Computed values

| Compound | Symmetry | Method | Remark | net magnetic moment μ [μ_B/atom] |
|---|---|---|---|---|
| K3IrSn12 intermetallic | No. 202 | r²SCAN+rVV10 | - | 0.0 |
| Ba2Ca3Sb3 | P63/mcm | r²SCAN+rVV10 | - | 0.0 |
| KBaScMoO6 | F-43m | DFT (r2SCAN) | - | 0.0 |
| Ba5Ge3 (barium germanide) | No. 140 | DFT (r2SCAN) | - | 0.0 |
| δ-Y2Si2O7 | No. 62 | DFT (r2SCAN) | - | 0.0 |
| LiMo10N12 (lithium molybdenum nitride) | No. 162 | DFT (r2SCAN) | - | 0.0 |
| Zr3GeC2 | No. 194 | DFT (r2SCAN) | - | 0.0 |
| MgNiO3 (magnesium nickel oxide) | No. 148 | DFT (r2SCAN) | - | 0.0 |
| Ag12Cd5Sn5TcSiTe12Se12 | No. 5 | r²SCAN+rVV10 | - | 0.0 |
| RbTaW4S10 | Amm2 | r²SCAN+rVV10 | - | 0.0 |
| ZnIn3V4O16 (zinc indium vanadium oxide) | No. 10 | r²SCAN+U | - | 0.0 |
| Pb2YSbO6 | C2 | DFT (r2SCAN) | - | 0.0 |
| pyrochlore Sm2Sn2O7 | - | DFT (r2SCAN) | 4f moments left out | 0.0 |
| Re3Ir intermetallic | No. 194 | DFT (r2SCAN) | - | 0.0 |
| Cu2As2TeSe | No. 31 | DFT (r2SCAN) | - | 0.0 |
| Sc5Pd4Pt5ZnSn4 | No. 156 | DFT (r2SCAN) | - | 0.0 |